DFT results

Crystal	Symmetry	Method	Result	expt.
TaZrN₂	P6̄m2, no. 187	DFT-PBEsol	elastic stiffness coefficient c33 591.5 GPa; elastic stiffness coefficient c44 148.0 GPa; unscreened plasma energy averaged over polarisation directions 4.493 eV; basal-plane Drude plasma energy ħω_p 3.656 eV; Drude plasma energy ħω_p along the c axis 5.816 eV; ⟨ρλ⟩ (orientational average) 12.52 10⁻¹⁶ Ω m²	-
ilmenite NaNbO₃	-	PBE+D3(BJ)-ATM	elastic stiffness coefficient c33 99.47 GPa; elastic stiffness coefficient c44 29.40 GPa; Hill-averaged Poisson ratio 0.290; longitudinal wave speed cL in a polycrystal 5.730 km s⁻¹; transverse wave speed cT in a polycrystalline solid 3.115 km s⁻¹; Debye temperature (elastic) 441.4 K	-
HfNb3C2N2	P-6m2	DFT-r2SCAN	elastic stiffness coefficient c33 634.0 GPa; elastic stiffness coefficient c44 92.23 GPa	-
TiS₂	I4̄2d, no. 122	DFT-PBEsol	elastic stiffness coefficient c33 34.21 GPa; elastic stiffness coefficient c44 11.60 GPa; Hill-averaged Poisson ratio 0.232; longitudinal wave speed cL in a polycrystal 3.223 km s⁻¹; transverse wave speed cT in a polycrystalline solid 1.905 km s⁻¹; Debye temperature (elastic) 217.6 K	TiS2 (P-3m1): Debye temperature = 234 K (calorimetric, from T^3 term, counting one atom per mole, low-temperature heat capacity)
ZnPbO₂	P4mm, no. 99	DFT (LDA)	elastic stiffness coefficient c33 24.71 GPa; elastic stiffness coefficient c44 6.86 GPa	-
RbZnScN₂	P4̄m2, no. 115	DFT-PBE	elastic stiffness coefficient c33 82.02 GPa; elastic stiffness coefficient c44 1.55 GPa; Hill-averaged Poisson ratio 0.344	-
InGa₂N₃	I4̄m2, no. 119	DFT-PBEsol	elastic stiffness coefficient c33 236.0 GPa; elastic stiffness coefficient c44 115.5 GPa; Hill-averaged Poisson ratio 0.288; empirical Vickers hardness estimate 12.46 GPa; longitudinal wave speed cL in a polycrystal 6.536 km s⁻¹; transverse wave speed cT in a polycrystalline solid 3.566 km s⁻¹	-
TlLuTe₂	R3̄m, no. 166	DFT-PBE	elastic stiffness coefficient c33 52.98 GPa; elastic stiffness coefficient c44 23.64 GPa; Hill-averaged Poisson ratio 0.245; longitudinal wave speed cL in a polycrystal 2.740 km s⁻¹; transverse wave speed cT in a polycrystalline solid 1.592 km s⁻¹; Debye temperature (elastic) 162.0 K	-
InAl₂As₃	I4̄m2, no. 119	DFT (LDA)	elastic stiffness coefficient c33 101.0 GPa; elastic stiffness coefficient c44 47.76 GPa; Hill-averaged Poisson ratio 0.279; empirical Vickers hardness estimate 5.555 GPa; longitudinal wave speed cL in a polycrystal 5.150 km s⁻¹; transverse wave speed cT in a polycrystalline solid 2.853 km s⁻¹	-
LiSrN	P4₂/mmc, no. 131	DFT-PBE	elastic stiffness coefficient c33 107.2 GPa; elastic stiffness coefficient c44 23.61 GPa; Hill-averaged Poisson ratio 0.279; longitudinal wave speed cL in a polycrystal 5.298 km s⁻¹; transverse wave speed cT in a polycrystalline solid 2.934 km s⁻¹; Debye temperature (elastic) 369.4 K	-
Ta₂NbN₃	P6̄2c, no. 190	DFT-PBEsol	elastic stiffness coefficient c33 687.1 GPa; elastic stiffness coefficient c44 196.7 GPa	-
SnSi₅	P3m1, no. 156	DFT-r2SCAN	elastic stiffness coefficient c33 181.9 GPa; elastic stiffness coefficient c44 50.76 GPa; Hill-averaged Poisson ratio 0.221; empirical Vickers hardness estimate 8.606 GPa; longitudinal wave speed cL in a polycrystal 7.044 km s⁻¹; transverse wave speed cT in a polycrystalline solid 4.217 km s⁻¹	-
Al₂SbP	R3m, no. 160	DFT-PBEsol	elastic stiffness coefficient c33 131.8 GPa; elastic stiffness coefficient c44 30.63 GPa	-
LaSnPb₂	P4/mmm, no. 123	DFT-PBE	elastic stiffness coefficient c33 66.69 GPa; elastic stiffness coefficient c44 27.32 GPa; Hill-averaged Poisson ratio 0.309; longitudinal wave speed cL in a polycrystal 2.898 km s⁻¹; transverse wave speed cT in a polycrystalline solid 1.522 km s⁻¹; Debye temperature (elastic) 163.3 K	-
Na2PdC2	P-3m1	DFT (LDA)	elastic stiffness coefficient c33 418.1 GPa; elastic stiffness coefficient c44 10.02 GPa; Hill-averaged Poisson ratio 0.314; longitudinal wave speed cL in a polycrystal 4.997 km s⁻¹; transverse wave speed cT in a polycrystalline solid 2.602 km s⁻¹; Debye temperature (elastic) 337.4 K	-
CaHfAs₂	R3̄m, no. 166	rev-vdW-DF2	elastic stiffness coefficient c33 125.4 GPa; elastic stiffness coefficient c44 63.48 GPa; Hill-averaged Poisson ratio 0.224; longitudinal wave speed cL in a polycrystal 4.611 km s⁻¹; transverse wave speed cT in a polycrystalline solid 2.750 km s⁻¹; Debye temperature (elastic) 319.6 K	-